Simulation summary

crystal, space group, method, average volume per atom [Å³/atom]
PbSnSSe, No. 160, DFT (PBE), 27.6